At the PBE+U level, RhCoO₃ in Cmcm shows a net spin moment of 0.00 μ_B/atom. According to GGA-PBEsol, CoNiSi₂ in P4/mmm has a DOS within ~0.2 eV of EF of 0.570 states/eV per atom and a ⟨vF⟩ of 4.040 10⁵ m/s.